crystal  space group  case  functional  remark  result
BaMgCu  P4/nmm  (100) surface, 8.7 Å film  LDA  -  density of states within about 0.2 eV of the Fermi level 0.723 states/eV per atom
ScPt2Zn  I-4m2  -  HSE  doubtful: it includes the strain energy of another functional's geometry  formation energy -1.1 eV/atom
Ba4Mg2RhCu  P-6m2  neutral vacancy on the Cu sublattice (V_Cu), 32-atom cell, μ_i = μ_i(pure element)  vdW-DF2  doubtful: it includes the strain energy of another functional's geometry  formation energy 0.8 eV
Hf3PtS8  -  neutral S vacancy (site 2 of 4) in a sheet, 36-atom cell  r2SCAN+D3(BJ)  -  electron affinity 5.0 eV